Computed values

DFT-r2SCAN predicts that Ag₂HgSnS₄ (I4̄2m) (-0.5% uniaxial deformation along [001]) has a ⟨ε_⊥⟩ of 0.212 %.
MACE-MPA-0 (machine-learned potential) gives zinc silicon nitride (R3m) a G_VRH of 86.74 GPa, a VRH-averaged elastic modulus E of 221.0 GPa, an elastic tensor component C11 of 294.4 GPa, an elastic tensor component C12 of 105.5 GPa, an elastic tensor component C13 of 75.38 GPa and an elastic tensor component C33 of 367.9 GPa.
DFT (LDA) predicts that Ba₂N₂F (C2/c) (biaxially strained by +2% in the (001) plane) has a density of states within about 0.2 eV of the Fermi energy of 0.415 states/eV per atom.
rev-vdW-DF2 predicts that NbSi3C4 (R3m) has a density of states within about 0.2 eV of the Fermi energy of 0.390 states/eV per atom.
DFT (LDA) predicts that ZrV₂C₂ (R3̄m) has a formation energy of -0.5 eV/atom.
DFT-PBEsol predicts that SrSbAs (Cmcm) has a mass per unit volume of 5.643 g/cm³, a ⟨d_NN⟩ of 2.940 Å, an a-axis length of 4.342 Å, a unit-cell parameter b of 18.01 Å, a c lattice constant of 4.280 Å and a ⟨d_NN⟩ (Sb site, 8-fold coordination) of 3.258 Å.
DFT-r2SCAN gives Cs2GeCl5Br (I4mm) (+1.6% uniaxial strain along [110]) a volume per atom of 32 Å^3/atom.
MACE-MPA-0 (machine-learned potential) gives Ca₂Co₃Cu (R3̄m) a volume per atom of 16 Å^3/atom.
Experimentally, PbSnS2 (teallite, Pnma) has a density of 6.501 g/cm³. DFT-r2SCAN predicts that PbSnS₂ (C2/m) has an a-axis length of 13.81 Å, a unit-cell parameter b of 4.168 Å, a c lattice constant of 7.232 Å, a mass per unit volume of 6.321 g/cm³, a ⟨d_NN⟩ of 2.912 Å and a β angle of the conventional unit cell of 100.1 °.
SCAN predicts that CaNiGeH (P4/nmm) has a density of states within about 0.2 eV of the Fermi energy of 0.325 states/eV per atom.
DFT-r2SCAN predicts that LT-TiPtGe has a lowest optical-branch frequency at the BZ center (negative for an imaginary mode) of 197.4 1/cm.
DFT-r2SCAN predicts that InGaAsP (R3m) has a theoretical bandgap of 0.0 eV.